Calculated properties

[LDA] Al5In3Ga2As10 (Pm): energy of mixing from In4GaAs5 and Al4GaAs5 in the Cm structure = 5.222 meV/atom